- rhombohedral Cs₄SrV₂O₈ [R3̄m]: PBE ΔE_f -2.4 eV/atom